Formula & Symmetry & Case & Method & Result \\
\hline
ordered SnS1.75Te0.25 & Pm, monoclinic & S_{Sn}⁰ (site 1 of 4), 24-atom simulation cell & rVV10 & density of states within about 0.4 eV of the Fermi energy 0.200 states/eV per atom \\
ordered In0.75Al0.25Sb & I-42m, tetragonal & Cd_{In} (site 2 of 2), substituted fraction x = 1/12 & PBEsol & calculated ε(lowest unoccupied) − ε(highest occupied) 0.000 eV \\
intermetallic Mo5RuPtAl & Pmm2, orthorhombic & H_{i}⁰, 32-atom simulation cell & r2SCAN+D3(BJ)-ATM & density of states within about 0.4 eV of the Fermi energy 0.574 states/eV per atom \\
intermetallic Ca3Mg3In2 & P-62m, hexagonal & V_{In}⁰, 24-atom simulation cell & sX-LDA & density of states within about 0.4 eV of the Fermi energy 0.642 states/eV per atom \\
AlGaGeO5 & Cmc21, orthorhombic & - & r²SCAN & Al–neighbour distance averaged over the 6 closest atoms 1.933 Å \\
intermetallic MnCo3Ga4 & P4/mmm, tetragonal & (1 1 0) slab, film thickness 5.9 Å & PET-OMat-S (machine-learned potential) & surface energy σ 1.4 J m-2 \\
K3InBr4 & I4/mmm & (100) surface, 13.1 Å film & HSE03 & calculated lowest direct band-gap energy E_dir 3.447 eV \\
Li2PdTeO6 & R3, rhombohedral & Sb_{Te}, substituted fraction x = 1/4 & WC & total spin magnetic moment of the cell 0.974 μ_B; largest atomic spin magnetic moment 0.068 μ_B \\
ordered Mg0.75Zn0.25Pt & I4/mmm, tetragonal & Pt_{Mg}⁰ (next to 4 Mg and 8 Pt), 32-atom simulation cell & r²SCAN & average outward movement of the atoms coordinating the defect site -0.010 Å; maximum displacement of a host atom from its unrelaxed position 0.100 Å \\
Y2FeC2 & C2/m & (001) surface, 16.9 Å film & PBEsol & mean NN distance 2.038 Å; vertical distance between the film's topmost and bottommost nuclei 15.55 Å; shortest interatomic distance 1.762 Å \\
Au2InBSe4 & I-4 & - & PBEsol & E_f -0.1 eV atom⁻¹ \\
Ba2CuO3 (barium copper oxide) & Immm, orthorhombic & Ru_{Cu}, substituted fraction x = 1/5 & r2SCAN+D3(BJ)-ATM & density of states within about 0.4 eV of the Fermi energy 0.106 states/eV per atom; spin polarisation of the electronic states near the Fermi level -1.09 %; total spin magnetic moment of the cell 4 μ_B; largest atomic spin magnetic moment 1.782 μ_B \\